1. LaMg9Rh3 (space group C2/m): DFT-r2SCAN interband ε2 (0.5 eV) 112, interband ε2 (0.75 eV) 63, interband ε2 (1 eV) 44, interband ε2 (1.25 eV) 27, interband ε2 (1.5 eV) 18, interband ε2 (2 eV) 15